DFT results

With r2SCAN+U, we obtain for monoclinic Fe3O5 (C2/c) a ΔE_f of -1.48 eV/atom. Calculations on RbBiF6 (R-3) with GGA-PBE yield a calculated E_g^dir of 2.92 eV. With r2SCAN+rVV10, we obtain for MnZnSb (P21/m) a net spin moment of 0.00 μB/atom. With r²SCAN, we obtain for cubic BaTaO3 (Pm-3m) a calculated density of 8.88 g/cm^3, a formation energy ΔE_cp relative to the most competing phases of 40 meV atom⁻¹, a cohesive energy of 6.85 eV/atom and a total density of states (TDOS) at E_F of 0.23 per eV per atom. Calculations on the (2 1 0) facet of cubic ZrRh3B (Pm-3m) with r²SCAN yield a surface energy of 2.30 J/m^2. With r2SCAN+U, we obtain for monoclinic Fe9Ge3O16 (Pm) an atomic volume of 10.7 Å3/atom. With r²SCAN, we obtain for tetragonal LaCo2PtAl5 (I4mm) a calculated density of 6.67 g/cm^3, a formation energy ΔE_cp relative to the most competing phases of 67 meV atom⁻¹, a cohesive energy of 4.80 eV/atom and a total density of states (TDOS) at E_F of 0.35 per eV per atom. Calculations on tetragonal Sr4Fe4O11 (I4/mmm) with r²SCAN yield a ΔE_f of -2.34 eV/atom. With r²SCAN, we obtain for cubic NaCoS2 (Fd-3m) a calculated E_gap of 1.13 eV. Calculations on tetragonal GdOs2Si2 (I4/mmm) with GGA-PBE yield a net spin moment of 1.42 μB/atom. With r2SCAN linear response, Monte Carlo, we obtain for trigonal Ba3TiTc2O9 (P-3m1) a Néel point calculated by the linear-response method of 489 K. With r²SCAN, we obtain for trigonal TlNbTe2 (P-3m1) a calculated density of 8.11 g/cm^3, a formation energy ΔE_cp relative to the most competing phases of 94 meV atom⁻¹, a cohesive energy of 3.65 eV/atom and a total density of states (TDOS) at E_F of 0.29 per eV per atom. Calculations on tetragonal NaAuTe2 (P4/mbm) with HSE yield a calculated E_g^dir of 1.05 eV. With r2SCAN+rVV10, we obtain for CsK2P (Fm-3m) a net spin moment of 0.00 μB/atom. With r²SCAN, we obtain for tetragonal Ca5Sn3 (I4/mcm) a ΔE_f of -0.72 eV/atom. With r2SCAN+rVV10, we obtain for TiSe2S (P21/m) a calculated E_gap of 0.17 eV.